Computed values

Within AM05, a neutral Sn-on-Ca antisite defect (Sn_Ca) (site 1 of 3) in Ca₅Au₂Sn intermetallic in Fmmm (32-atom simulation cell, with respect to the elemental phases) (remark: doubtful: it includes the strain energy of another functional's geometry) is found to have a formation energy of -0.09 eV. Within PBEsol, a neutral vacant Pb site (Va_Pb) in Zr₅Pb₃Te (zirconium lead telluride) in P6₃/mcm (36-atom simulation cell, with respect to the elemental phases) is found to have a formation energy of 3.50 eV. Within PBEsol, a neutral vacant N site (Va_N) in Ca₂AgN (calcium silver nitride) in Cmcm (32-atom simulation cell, with respect to the elemental phases) (remark: doubtful: it relaxed to a cell whose proportions differ from the given one's by over 8%) is found to have a formation energy of 1.71 eV. A neutral vacant Ga site (Va_Ga) in RhCoZnGa intermetallic in F4̄3m (32-atom simulation cell, with respect to the elemental phases) was studied in SOGGA11 (remark: doubtful), where its formation energy equals 2.94 eV.